[r2SCAN] a-In–Ga–Zn–O with cation ratio In:Ga:Zn = 4:1:1, In atom (bonded to 6 O; 3.90 Å from the defect) at an O vacancy holding one H (charge -1; as H on metal; the missing O was bonded to 1 In and 2 Ga; nearest metals Ga at 1.6 Å, In at 1.7 Å, Ga at 2.1 Å, In at 3.5 Å and In at 3.6 Å) (remark: such values missed their lab check, which had only other elements; a learned potential made the glass; it may ionize in a larger cell; metals trap two of the electrons, and in HSE06 such forms are almost never as stable as charge +1): QCC C_Q for In-115 = -214 MHz, electric-field-gradient (EFG) asymmetry η = 0.74
[LAK on r2SCAN geometries] a-In–Ga–Zn–O with cation ratio In:Ga:Zn = 10:1:1, In atom (bonded to 6 O; 3.48 Å from the defect) at an O vacancy (charge +2; the missing O was bonded to 2 In and 1 Ga; nearest metals Ga at 2.1 Å, In at 2.4 Å, In at 2.4 Å, Zn at 2.9 Å and In at 3.5 Å) (remark: such values missed their lab check, which had only other elements; a learned potential made the glass): QCC C_Q for In-115 = -141 MHz
[r2SCAN with semicore states] amorphous In2O3, In atom (bonded to 5 O at 2.09 to 2.22 Å), undefected host, quenched structure no. 6 (remark: such values missed their lab check, which had only other elements; a learned potential made the glass): QCC C_Q for In-115 = -135 MHz
[HSE06 on r2SCAN geometries] amorphous In-Zn oxide (In:Zn = 2:1), In atom (bonded to 5 O; 3.16 Å from the defect) at interstitial H (charge -1; as H on metal; nearest metals In at 1.8 Å, In at 1.8 Å, In at 3.2 Å, In at 3.5 Å and In at 3.6 Å) (remark: such values missed their lab check, which had only other elements; a learned potential made the glass; usually not the lowest form at this charge; includes a lasting rearrangement of the glass): QCC C_Q for In-115 = -226 MHz
[r2SCAN] a-In-Ga-O (cation ratio In:Ga = 1:2), In atom (bonded to 6 O; 2.78 Å from the defect) at interstitial H (charge +1; as a hydroxyl; nearest metals Ga at 2.3 Å, Ga at 2.4 Å, In at 2.8 Å, Ga at 3.0 Å and Ga at 3.0 Å) (remark: such values missed their lab check, which had only other elements; a learned potential made the glass): QCC C_Q for In-115 = 226 MHz, electric-field-gradient (EFG) asymmetry η = 0.23
[r2SCAN] amorphous In-Ga oxide (In:Ga = 2:1), In atom (bonded to 6 O; 2.69 Å from the defect) at two interstitial H from a split H2 (charge 0; as one H on metal and a hydroxyl; the metals nearest to either H are In at 1.7 Å, Ga at 2.5 Å, In at 2.7 Å, In at 2.8 Å and In at 3.0 Å) (remark: such values missed their lab check, which had only other elements; a learned potential made the glass): QCC C_Q for In-115 = 159 MHz, electric-field-gradient (EFG) asymmetry η = 0.58
[LAK on r2SCAN geometries] amorphous In-Ga oxide (In:Ga = 1:1), In atom (bonded to 5 O; 3.60 Å from the defect) at an O vacancy holding one H (charge -1; as H on metal; the missing O was bonded to 1 In and 3 Ga; nearest metals In at 1.5 Å, Ga at 1.7 Å, Ga at 2.1 Å, Ga at 2.7 Å and Ga at 3.0 Å) (remark: such values missed their lab check, which had only other elements; a learned potential made the glass; metals trap two of the electrons, and in HSE06 such forms are almost never as stable as charge +1; includes a lasting rearrangement of the glass): QCC C_Q for In-115 = 346 MHz
[LAK on r2SCAN geometries] amorphous In-Ga oxide (In:Ga = 3:1), In atom (bonded to 6 O at 2.12 to 2.38 Å), defect-free, quenched sample 5 (remark: such values missed their lab check, which had only other elements; a learned potential made the glass): QCC C_Q for In-115 = -174 MHz